Q: What does r²SCAN+rVV10 give for the band of the bend of OH bonded to two Hf (the lower in wavenumber of 2 such; one mode per cell) at the reacting site after the step O-H* + O-HfCl3* → (O)2HfCl2* + HCl (earlier: HfCl4 binds at O-H and loses Cl as HCl) on hydroxylated monoclinic HfO2(-111) slab carrying 2.3 bridging and 2.3 terminal OH groups per square nanometer (1.3 nm² cell) (remark: not checked against measurements; the product may have lower forms)?
A: The IR band intensity per simulation cell (electric field along the surface normal) is 23 km/mol.

Task: estimate the GGA-PBEsol result for the band of the bend of OH bonded to Si (mixed with the motion of the slab's own bonds; Si-O stretch of OH bonded to Si; 2 modes per cell) at the reacting site before the step O-H* + RuCp2 → O-Ru(C5H5)* + CpH on α-cristobalite SiO2(101) with 4.9 single silanols per nm² (1.6 nm² cell) (remark: not checked against measurements).
Answer: IR band intensity per simulation cell (electric field along the surface normal) 11 km/mol

Q: What does r²SCAN+rVV10 give for the band of the Si-N stretch of N bonded to Hf and two Si (mixed with the Hf-N stretch of N bonded to Hf and two Si; skeletal bend at Si bonded to four N; one mode per cell) at the reacting site after the step Hf(NEtMe)4 → Hf(NEtMe)3* + NEtMe* on clean β-Si3N4(0001) surface (1.5 nm² cell) (remark: not checked against measurements; the product may have lower forms; less sure, as it couples to atoms that were held)?
A: The IR band intensity per simulation cell (electric field along the surface normal) is 70 km/mol.

Task: estimate the GGA-PBEsol result for the band of the rock of CH3 bonded to Si (mixed with the wag of SiH2 bonded to C and Si; the higher in wavenumber of 2 such; 2 modes per cell) at the reacting site after the step SiH3CH3(g) → SiH2CH3* + H* (at two bonded surface atoms (bare Si and bare Si)) on otherwise hydrogen-terminated Si(110) surface (1.3 nm² cell) (remark: not checked against measurements; the product may have lower forms).
Answer: IR band intensity per simulation cell (electric field along the surface normal) 84 km/mol

Q: What does r²SCAN+rVV10 give for the band of the bend of SiH bonded to two Ge and Si (mixed with the bend of SiH bonded to three Ge; 5 modes per cell) on (2×1)-reconstructed Si0.5Ge0.5(100) surface with each dimer atom capped by a single H (1.2 nm² cell) (remark: not checked against measurements; this method's intensities are noisy on Si and Ge, and weak ones by twofold or more; one random arrangement of the alloy)?
A: The IR band intensity per simulation cell (electric field along the surface normal) is 0.4 km/mol.

Q: What does GGA-PBEsol give for the band of the antisymmetric deformation of NH3 bonded to Al (mixed with the scissor of NH2 bonded to Al; 7 modes per cell) on AlN(0001) with NH3 on one quarter of the topmost Al atoms and NH2 on all the others (1.0 nm² cell) (remark: not checked against measurements; the slab has an unscreened polarization field)?
A: The IR band intensity per simulation cell (electric field along the surface normal) is 24 km/mol.

Q: What does rev-vdW-DF2 give for the band of the bend of OH bonded to two Al (the highest in wavenumber of 3 such; 3 modes per cell) at the reacting site before the step O-H* + SiMe3(NMe2) → O-SiMe3* + HNMe2 on hydroxylated α-Al2O3(0001) surface with 15.3 bridging OH groups per nm² (1.4 nm² cell) (remark: not checked against measurements)?
A: The IR band intensity per simulation cell (electric field along the surface normal) is 25 km/mol.

Q: What does r²SCAN+rVV10 give for the band of the Ti-Cl stretch of Cl bonded to Mo and Ti (one mode per cell) at the reacting site after the step TiCl4 → TiCl3* + Cl* on bare molybdenum (110) substrate (1.1 nm² cell) (remark: not checked against measurements; the product may have lower forms)?
A: The IR band intensity per simulation cell (electric field along the surface normal) is 2.9 km/mol.

Q: What does rev-vdW-DF2 give for the band of the rock of CH3 bonded to Si (mixed with the antisymmetric Si-C stretch of CH3 bonded to Si; the 2nd highest in wavenumber of 3 such; 2 modes per cell) at the reacting site after the step O-H* + SiMe3(NMe2) → O-SiMe3* + HNMe2 on OH-terminated wurtzite ZnO(0001) (5.6 bridging OH nm⁻²) (1.1 nm² cell) (remark: not checked against measurements; the slab has an unscreened polarization field; the product may have lower forms)?
A: The IR band intensity per simulation cell (electric field along the surface normal) is 1.7 km/mol.

Task: estimate the GGA-PBEsol result for the band of the N-H stretch of NH bonded to C and two Cu (one mode per cell) at the reacting site after the step aniline → NHPh* + H* (aniline dissociates at a bond to H) on bare Cu(111) (0.9 nm² cell) (remark: not checked against measurements; the product may have lower forms).
Answer: IR band intensity per simulation cell (electric field along the surface normal) 0.3 km/mol

Q: What does GGA-PBEsol give for the band of the bend of AsH bonded to As and two Ga (the lower in wavenumber of 2 such; 4 modes per cell) on GaAs(100)-(2×2), ending in As dimers with one H each (1.3 nm² cell) (remark: not checked against measurements; rough, from few k-points)?
A: The in-plane IR intensity per cell (x + y) is 1600 km/mol.

Task: estimate the rev-vdW-DF2 result for the band of the As-H stretch of AsH2 bonded to Ge (2 modes per cell) at the reacting site after the step AsH3(g) → AsH2* + H* (at two bonded surface atoms (bare Ge and bare Ge)) on otherwise hydrogen-terminated Ge(110) surface (1.4 nm² cell) (remark: not checked against measurements; the product may have lower forms).
Answer: IR band intensity per simulation cell (electric field along the surface normal) 1.8 km/mol

Q: What does GGA-PBEsol give for the band of the umbrella of CH3 bonded to C (one mode per cell) at the reacting site before the step Et* + H* → C2H6 (earlier: C2H6 dissociates at a bond to H) on bare ruthenium (0001) substrate (1.0 nm² cell) (remark: not checked against measurements)?
A: The IR band intensity per simulation cell (electric field along the surface normal) is 1.7 km/mol.